Simulation summary

r²SCAN predicts that AlCa2GeAs (space group P21/m) has a volume per atom of 24.6 Å³ per atom.